Formula; Space group; System; Theory; Sommerfeld coefficient γ (r2SCAN, SOC-corrected where applicable) [mJ/(mol K²)]
AgO (silver(II) oxide); P42/mmc; spin-orbit: if heavy; r²SCAN with the coupling to phonons; 4.20